Calculations on boron substituted on a Si site at the CSL interface between C54-type TiSi<sub>2</sub>(001) and bcc Ta(110) (substituting for Si 4.1 Å from the interface plane, one solute atom per 1.18 nm², matched at 6:15 surface cells, rotated by 10.7°, Ta strained by 1.6% and 0.2%, with a the shortest axis and c the longest) with DFT (r2SCAN) (remark: not checked against measurements; an idealized interface, with no sites tried inside the Ta; may depend strongly on the coverage; the solute relaxes over 1 Å off that site) yield a ΔE<sub>seg</sub> from a substitutional site in bulk TiSi<sub>2</sub> (negative = attractive) of -1.14 eV.